Calculated properties

Calculations on Ge1 Se1 Sn1 Te1 in Pmn2_1 (-0.75% uniaxial deformation along [100]) with GLLB-SC (remark: doubtful) yield an electron effective mass of 0.25 m_e. With PW91, we obtain for a sheet of CdF2 an electron effective mass of 0.56 m_e.